Calculated properties

At the DFT (r2SCAN) level, orthorhombic CaCuRbS2 (space group Cmme, orthorhombic) shows a volume of 29.0 Å³/atom.
At the DFT-PBEsol level, orthorhombic Au3Ni3Sc5Mg (space group Imm2, orthorhombic) shows a volume of 17.0 Å³/atom.
At the hybrid DFT (HSE06) level, Zn3HgSe4 (space group Cm) shows a volume of 24.7 Å³/atom.
According to PET-OMat-S (machine-learned potential), trigonal ScLuTe2 (space group P-3m1, trigonal) has a volume of 26.6 Å³/atom.